First-principles data

| compound | space group | theory | average volume per atom [Å³ per atom] |
|---|---|---|---|
| BaLaO | #129 | r2SCAN meta-GGA | 39.0 |